First-principles data

Crystal; Theory; Remark; Result
junction between InxGa1−xP (x = 0.25) and GaP, coherently strained to (001)-oriented GaP; HSE06+SOC; -; "conduction band discontinuity ΔE_c (positive if higher in GaP) 0.0655 eV; valence band discontinuity ΔE_v (positive if higher in In0.25Ga0.75P) 0.130 eV; calculated energy gap of In0.25Ga0.75P 2.02 eV; calculated energy gap of GaP 2.22 eV"
junction between Si1−xGex (x = 0.78125) and Si, coherently strained to (001)-oriented Si0.9375Sn0.0625; HSE06+SOC; -; "conduction band discontinuity ΔE_c (positive if higher in Si) -0.483 eV; valence band discontinuity ΔE_v (positive if higher in Si0.21875Ge0.78125) 0.659 eV; calculated energy gap of Si0.21875Ge0.78125 0.741 eV; calculated energy gap of Si 0.918 eV"
junction between GaAs and InxGa1−xAs (x = 0.75), coherently strained to (110)-oriented In0.375Ga0.625As; HSE06+SOC; -; "conduction band discontinuity ΔE_c (positive if higher in In0.75Ga0.25As) -0.164 eV; valence band discontinuity ΔE_v (positive if higher in GaAs) -0.0960 eV; calculated energy gap of GaAs 0.753 eV; calculated energy gap of In0.75Ga0.25As 0.493 eV"
junction between Ge and AlxGa1−xAs (x = 0.375), coherently strained to (110)-oriented GaAs; HSE06+SOC; this method failed a lab check: barrier for electrons; conduction band discontinuity ΔE_c (positive if higher in Al0.375Ga0.625As) 0.259 eV
Al0.6875Ga0.3125As0.875Sb0.125/In0.0625Al0.125Ga0.8125P on GaAs(001); HSE06+SOC; -; "conduction band discontinuity ΔE_c (positive if higher in In0.0625Al0.125Ga0.8125P) -0.162 eV; valence band discontinuity ΔE_v (positive if higher in Al0.6875Ga0.3125As0.875Sb0.125) 0.254 eV; calculated energy gap of Al0.6875Ga0.3125As0.875Sb0.125 1.63 eV; calculated energy gap of In0.0625Al0.125Ga0.8125P 1.72 eV"
junction between Si1−xGex (x = 0.96875) and Si1−xSnx (x = 0.125), coherently strained to (001)-oriented Si0.5Ge0.5; HSE06+SOC; -; "conduction band discontinuity ΔE_c (positive if higher in Si0.875Sn0.125) -0.399 eV; valence band discontinuity ΔE_v (positive if higher in Si0.03125Ge0.96875) 0.523 eV; calculated energy gap of Si0.03125Ge0.96875 0.719 eV; calculated energy gap of Si0.875Sn0.125 0.844 eV"
junction between In0.125Al0.875As0.625P0.375 and AlxGa1−xAs (x = 0.25), coherently strained to (001)-oriented GaAs; HSE06+SOC; -; "conduction band discontinuity ΔE_c (positive if higher in Al0.25Ga0.75As) 0.135 eV; valence band discontinuity ΔE_v (positive if higher in In0.125Al0.875As0.625P0.375) -0.493 eV; calculated energy gap of In0.125Al0.875As0.625P0.375 1.98 eV; calculated energy gap of Al0.25Ga0.75As 1.62 eV"
junction between AlAs1−xPx (x = 0.5625) and GaAs1−xPx (x = 0.4375), coherently strained to (001)-oriented GaAs; HSE06+SOC; -; "conduction band discontinuity ΔE_c (positive if higher in GaAs0.5625P0.4375) 0.411 eV; valence band discontinuity ΔE_v (positive if higher in AlAs0.4375P0.5625) -0.641 eV; calculated energy gap of AlAs0.4375P0.5625 1.90 eV; calculated energy gap of GaAs0.5625P0.4375 1.67 eV"
Zn0.0625Cd0.9375Se/Cd0.3125Mg0.6875Se on InP(001); HSE06+SOC; -; "conduction band discontinuity ΔE_c (positive if higher in Cd0.3125Mg0.6875Se) 0.785 eV; valence band discontinuity ΔE_v (positive if higher in Zn0.0625Cd0.9375Se) 0.553 eV; calculated energy gap of Zn0.0625Cd0.9375Se 1.36 eV; calculated energy gap of Cd0.3125Mg0.6875Se 2.69 eV"
AlAs/Si0.125Ge0.78125Sn0.09375 on Ge(110); HSE06+SOC; this method failed a lab check: barrier for electrons; conduction band discontinuity ΔE_c (positive if higher in Si0.125Ge0.78125Sn0.09375) -0.0379 eV
Ba0.5Pb0.5ZrO3/BaSnO3 on LaInO3(001); a dielectric-dependent hybrid+SOC; this method failed a lab check: barrier for electrons; conduction band discontinuity ΔE_c (positive if higher in BaSnO3) -2.20 eV
junction between InxGa1−xAs (x = 0.3125) and Al0.8125Ga0.1875As0.6875Sb0.3125, coherently strained to (001)-oriented GaAs; HSE06+SOC; -; "conduction band discontinuity ΔE_c (positive if higher in Al0.8125Ga0.1875As0.6875Sb0.3125) 0.443 eV; valence band discontinuity ΔE_v (positive if higher in In0.3125Ga0.6875As) -0.00128 eV; calculated energy gap of In0.3125Ga0.6875As 0.878 eV; calculated energy gap of Al0.8125Ga0.1875As0.6875Sb0.3125 1.32 eV"
junction between YScO3 and YxBi1−xScO3 (x = 0.5), coherently strained to (001)-oriented Y0.5Bi0.5ScO3; a dielectric-dependent hybrid+SOC; this method failed a lab check: barrier for electrons; conduction band discontinuity ΔE_c (positive if higher in Y0.5Bi0.5ScO3) -1.55 eV
GaSb/In0.5625Al0.4375As0.9375Sb0.0625 on In0.5625Al0.4375As0.9375Sb0.0625(001); HSE06+SOC; -; "conduction band discontinuity ΔE_c (positive if higher in In0.5625Al0.4375As0.9375Sb0.0625) -0.499 eV; valence band discontinuity ΔE_v (positive if higher in GaSb) 0.973 eV; calculated energy gap of GaSb 0.684 eV; calculated energy gap of In0.5625Al0.4375As0.9375Sb0.0625 1.16 eV"
junction between ZnS1−xTex (x = 0.0625) and AlP, coherently strained to (110)-oriented ZnS; HSE06+SOC; this method failed a lab check: barrier for electrons; conduction band discontinuity ΔE_c (positive if higher in AlP) -0.540 eV
junction between β-(AlxGa1−x)2O3 (x = 0.125) and β-Al0.75In0.5Ga0.75O3, coherently strained to (−201)-oriented β-Ga2O3; a dielectric-dependent hybrid+SOC; -; "conduction band discontinuity ΔE_c (positive if higher in β-Al0.75In0.5Ga0.75O3) 0.0440 eV; calculated energy gap of β-Al0.25Ga1.75O3 5.25 eV; calculated energy gap of β-Al0.75In0.5Ga0.75O3 4.97 eV"
junction between β-Al0.75In0.5Ga0.75O3 and β-Ga2O3, coherently strained to (001)-oriented β-Al0.75In0.5Ga0.75O3; a dielectric-dependent hybrid+SOC; -; "conduction band discontinuity ΔE_c (positive if higher in β-Ga2O3) -0.150 eV; calculated energy gap of β-Al0.75In0.5Ga0.75O3 4.94 eV; calculated energy gap of β-Ga2O3 4.80 eV"
junction between Cd0.25Mg0.75S0.1875Se0.8125 and HgxMg1−xSe (x = 0.25), coherently strained to (001)-oriented Hg0.25Mg0.75Se; HSE06+SOC; -; "conduction band discontinuity ΔE_c (positive if higher in Hg0.25Mg0.75Se) -0.455 eV; calculated energy gap of Hg0.25Mg0.75Se 2.11 eV"
junction between BaSnxTi1−xO3 (x = 0.25) and SrSnO3, coherently strained to (001)-oriented BaSn0.25Ti0.75O3; a dielectric-dependent hybrid+SOC; this method failed a lab check: barrier for electrons; conduction band discontinuity ΔE_c (positive if higher in SrSnO3) 0.223 eV
junction between In0.1875Al0.5Ga0.3125N and InxGa1−xN (x = 0.125), coherently strained to (0001)-oriented ZnO; HSE06+SOC; -; "conduction band discontinuity ΔE_c (positive if higher in In0.125Ga0.875N) -0.357 eV; calculated energy gap of In0.1875Al0.5Ga0.3125N 3.33 eV; calculated energy gap of In0.125Ga0.875N 2.69 eV"
junction between GaAs and In0.25Al0.3125Ga0.4375P, coherently strained to (001)-oriented GaAs; HSE06+SOC; -; "conduction band discontinuity ΔE_c (positive if higher in In0.25Al0.3125Ga0.4375P) 0.138 eV; valence band discontinuity ΔE_v (positive if higher in GaAs) 0.541 eV; calculated energy gap of GaAs 1.30 eV; calculated energy gap of In0.25Al0.3125Ga0.4375P 1.98 eV"
junction between In0.125Al0.6875Ga0.1875P and In0.125Al0.875As0.9375P0.0625, coherently strained to (001)-oriented In0.25Ga0.75P; HSE06+SOC; -; "conduction band discontinuity ΔE_c (positive if higher in In0.125Al0.875As0.9375P0.0625) 0.0760 eV; valence band discontinuity ΔE_v (positive if higher in In0.125Al0.6875Ga0.1875P) -0.494 eV; calculated energy gap of In0.125Al0.6875Ga0.1875P 2.14 eV; calculated energy gap of In0.125Al0.875As0.9375P0.0625 1.72 eV"
junction between In0.25Al0.4375Ga0.3125N and InxGa1−xN (x = 0.1875), coherently strained to (0001)-oriented GaN; HSE06+SOC; -; conduction band discontinuity ΔE_c (positive if higher in In0.1875Ga0.8125N) -0.302 eV
junction between GaAs1−xSbx (x = 0.5) and InxAl1−xAs (x = 0.9375), coherently strained to (001)-oriented InAs; HSE06+SOC; -; "conduction band discontinuity ΔE_c (positive if higher in In0.9375Al0.0625As) -0.371 eV; valence band discontinuity ΔE_v (positive if higher in GaAs0.5Sb0.5) 0.466 eV; calculated energy gap of GaAs0.5Sb0.5 0.299 eV; calculated energy gap of In0.9375Al0.0625As 0.394 eV"